We ran HSE12 on a (100) surface slab of Co$_2$PtNi$_3$Al$_6$ (about 12 Å thick ({102} on the underlying tetragonal axes), with Ru for the outermost Co) (remark: doubtful) and found that its vacuum work function is 4.8 eV.